## VMn$_2$F$_6$ (P312)
r2SCAN+U results
volume: 13 Å³ per atom

## Pt$_3$LiNa$_2$ (P6$_3$/mmc)
r2SCAN results
density: 10.24 g/cm³
energy above competing phases: -44 meV/atom
cohesive energy: 3.94 eV/atom
states at Fermi level: 0.22 per eV per atom

## Na$_2$O$_2$ (Pa$\bar{3}$)
r2SCAN results
net magnetic moment: 0.0 μB per atom

## Au$_3$La (Cmcm)
r2SCAN results
shear modulus: 20 GPa
Young's modulus: 56 GPa

## Ag2CoSe2 (Ibam)
r2SCAN results
largest atomic moment: 2.12 μB
magnetisation: 0.00 T
size of the spin polarisation at Fermi level: 0.0 %
lead of parallel spins over the best other order: -95.7 meV per magnetic atom

## Co$_2$MnB$_2$ (Cmmm)
r2SCAN results
remark: the magnetic order is undecided
largest atomic moment: 3.75 μB
magnetisation: 1.53 T
size of the spin polarisation at Fermi level: 11 %
lead of parallel spins over the best other order: 3 meV per magnetic atom

## MnZn$_3$S$_4$ (Pmc2$_1$)
r2SCAN results
formation energy: -1.0 eV per atom

## HgBrCl (Pnma)
r2SCAN+rVV10 results
bulk modulus: 16 GPa
shear modulus: 5 GPa
Young's modulus: 13 GPa

## Ta$_3$InSr$_2$O$_{11}$ (P6$_3$/m)
HSE06 results
theoretical least direct gap: 5.63 eV
theoretical band gap with spin-orbit coupling: 5.48 eV
density: 7.92 g/cm³
energy above competing phases: 35 meV/atom

## RhNi$_2$Nb (Pmmn)
r2SCAN results
formation energy: -0.4 eV per atom

## Ta$_2$MgSr$_3$O$_9$ (P$\bar{3}$m1)
r2SCAN results
bulk modulus: 155 GPa

## FeMnTlS$_3$ (Ama2)
r2SCAN results
theoretical least direct gap: 0.88 eV

## SrNaAs (F$\bar{4}$3m)
HSE06 results
theoretical least direct gap: 2.13 eV

## Rh$_2$KTe$_2$ (I4/mmm)
r2SCAN results
bulk modulus: 41 GPa

## Al$_2$BeSe$_4$ (I$\bar{4}$)
PBE results
net magnetic moment: 0.0 μB per atom

## LiYCo2Ni2 (Imm2)
r2SCAN results
volume: 14 Å³ per atom